Calculated properties

Crystal  Space group  Case  Functional  Result
Y3Au4Si4  #71  197Au Mössbauer spectrum  r2SCAN meta-GGA  ΔEQ(Au) -1.22 mm/s; zz component of the Au electric-field-gradient tensor in its principal axis system -10.9 ×10²¹ V/m²; quadrupole asymmetry parameter for gold 0.57
IrIn8Bi2  P-1  193Ir Mössbauer spectrum  r2SCAN meta-GGA  ΔEQ(Ir) 0.81 mm/s; zz component of the Ir electric-field-gradient tensor in its principal axis system 5.15 ×10²¹ V/m²; quadrupole asymmetry parameter for iridium 0.31
Mo2RhIr  Pmm2  193Ir Mössbauer spectrum  r2SCAN meta-GGA  ΔEQ(Ir) -0.59 mm/s; zz component of the Ir electric-field-gradient tensor in its principal axis system -3.56 ×10²¹ V/m²; quadrupole asymmetry parameter for iridium 0.66
BiAuO3  #57  197Au Mössbauer spectrum  r2SCAN meta-GGA  ΔEQ(Au) 2.08 mm/s; zz component of the Au electric-field-gradient tensor in its principal axis system 19.6 ×10²¹ V/m²; quadrupole asymmetry parameter for gold 0.16
WRhIr  #11  193Ir Mössbauer spectrum  r2SCAN meta-GGA  ΔEQ(Ir) 1.04 mm/s; zz component of the Ir electric-field-gradient tensor in its principal axis system 6.14 ×10²¹ V/m²; quadrupole asymmetry parameter for iridium 0.80
Mo2Ni5Ir2  #2  193Ir Mössbauer spectrum  r2SCAN meta-GGA  ΔEQ(Ir) -0.97 mm/s; zz component of the Ir electric-field-gradient tensor in its principal axis system -5.81 ×10²¹ V/m²; quadrupole asymmetry parameter for iridium 0.73
Y3Ir2In  P4/mmm  193Ir Mössbauer spectrum  r2SCAN meta-GGA  ΔEQ(Ir) 0.92 mm/s; zz component of the Ir electric-field-gradient tensor in its principal axis system 5.97 ×10²¹ V/m²; quadrupole asymmetry parameter for iridium 0.00
AuTe2S  #2  197Au Mössbauer spectrum  r2SCAN+rVV10  ΔEQ(Au) -2.74 mm/s; zz component of the Au electric-field-gradient tensor in its principal axis system -24.2 ×10²¹ V/m²; quadrupole asymmetry parameter for gold 0.65
VIr2Zn  #123  193Ir Mössbauer spectrum  r2SCAN meta-GGA  ΔEQ(Ir) 2.77 mm/s; zz component of the Ir electric-field-gradient tensor in its principal axis system 18.0 ×10²¹ V/m²; quadrupole asymmetry parameter for iridium 0.00
AuSb2As  #166  197Au Mössbauer spectrum  r2SCAN meta-GGA  ΔEQ(Au) -0.41 mm/s; zz component of the Au electric-field-gradient tensor in its principal axis system -3.87 ×10²¹ V/m²; quadrupole asymmetry parameter for gold 0.00
Ta3Nb2Ir  #65  193Ir Mössbauer spectrum  r2SCAN meta-GGA  ΔEQ(Ir) -2.31 mm/s; zz component of the Ir electric-field-gradient tensor in its principal axis system -14.9 ×10²¹ V/m²; quadrupole asymmetry parameter for iridium 0.14
IrPd2Al3  #123  193Ir Mössbauer spectrum  r2SCAN meta-GGA  ΔEQ(Ir) 0.50 mm/s; zz component of the Ir electric-field-gradient tensor in its principal axis system 3.24 ×10²¹ V/m²; quadrupole asymmetry parameter for iridium 0.00
Mg7IrPt2  #156  193Ir Mössbauer spectrum  r2SCAN meta-GGA  ΔEQ(Ir) 0.25 mm/s; zz component of the Ir electric-field-gradient tensor in its principal axis system 1.59 ×10²¹ V/m²; quadrupole asymmetry parameter for iridium 0.00
Sc8Ru2Au  #44  197Au Mössbauer spectrum  r2SCAN meta-GGA  ΔEQ(Au) -1.17 mm/s; zz component of the Au electric-field-gradient tensor in its principal axis system -11.0 ×10²¹ V/m²; quadrupole asymmetry parameter for gold 0.17
Sr2Ir3AuSb4  #115  197Au Mössbauer spectrum  r2SCAN meta-GGA  ΔEQ(Au) 0.23 mm/s; zz component of the Au electric-field-gradient tensor in its principal axis system 2.13 ×10²¹ V/m²; quadrupole asymmetry parameter for gold 0.00
Cs3AuBrF  #11  197Au Mössbauer spectrum  r2SCAN+rVV10  ΔEQ(Au) -0.26 mm/s; zz component of the Au electric-field-gradient tensor in its principal axis system -2.42 ×10²¹ V/m²; quadrupole asymmetry parameter for gold 0.14
ScRuIrIn  #47  193Ir Mössbauer spectrum  r2SCAN meta-GGA  ΔEQ(Ir) -2.44 mm/s; zz component of the Ir electric-field-gradient tensor in its principal axis system -13.9 ×10²¹ V/m²; quadrupole asymmetry parameter for iridium 0.94
ScIrSi2  #62  193Ir Mössbauer spectrum  r2SCAN meta-GGA  ΔEQ(Ir) -2.15 mm/s; zz component of the Ir electric-field-gradient tensor in its principal axis system -13.5 ×10²¹ V/m²; quadrupole asymmetry parameter for iridium 0.43
AuSc2NpO8  C2/m  197Au Mössbauer spectrum  r2SCAN meta-GGA  ΔEQ(Au) 0.22 mm/s; zz component of the Au electric-field-gradient tensor in its principal axis system 1.92 ×10²¹ V/m²; quadrupole asymmetry parameter for gold 0.81
NbIrZn  #63  193Ir Mössbauer spectrum  r2SCAN meta-GGA  ΔEQ(Ir) -1.80 mm/s; zz component of the Ir electric-field-gradient tensor in its principal axis system -10.2 ×10²¹ V/m²; quadrupole asymmetry parameter for iridium 0.95
Sc2IrGa6  #65  193Ir Mössbauer spectrum  r2SCAN meta-GGA  ΔEQ(Ir) 2.05 mm/s; zz component of the Ir electric-field-gradient tensor in its principal axis system 12.3 ×10²¹ V/m²; quadrupole asymmetry parameter for iridium 0.72
ZrRuIr2  #123  193Ir Mössbauer spectrum  r2SCAN meta-GGA  ΔEQ(Ir) 1.43 mm/s; zz component of the Ir electric-field-gradient tensor in its principal axis system 8.08 ×10²¹ V/m²; quadrupole asymmetry parameter for iridium 0.97
HfPtAu  #123  197Au Mössbauer spectrum  r2SCAN meta-GGA  ΔEQ(Au) -1.24 mm/s; zz component of the Au electric-field-gradient tensor in its principal axis system -11.7 ×10²¹ V/m²; quadrupole asymmetry parameter for gold 0.00
La3Au2Sn2  #12  197Au Mössbauer spectrum  r2SCAN meta-GGA  ΔEQ(Au) 3.30 mm/s; zz component of the Au electric-field-gradient tensor in its principal axis system 30.5 ×10²¹ V/m²; quadrupole asymmetry parameter for gold 0.35